Simulation summary

crystal & symmetry & case & functional & remark & result \\
\hline
monoclinic HfO2 & P21/c & Nb on Hf's site next to a vacancy of O, charge 0, spin 1/2, on the O site with 4 Hf at a mean 2.20 Å, about C1 symmetry, nucleus: Nb with 6 O at 2.04 to 2.24 Å, part of the defect and with the most spin & DD-PBE0 on HSE06 geometries & not checked against measurements & ⁹³Nb NQCC -92.3 MHz \\
amorphous SiO2 with 4.1 Si-CH3 per nm² & - & C atom (in a molecule with no bond to the surface; bonded to 3 H and C; one of 4 alike) of intact adsorbed Hf(NEtMe)4, coverage 0.69 per nm² & r2SCAN ΔSCF on r2SCAN+rVV10 geometries & not checked against measurements; one small patch, and a learned potential made the glass & ΔEi of the C 1s level w.r.t. C bonded to 3 H and C in gaseous Hf(NEtMe)4 -0.22 eV \\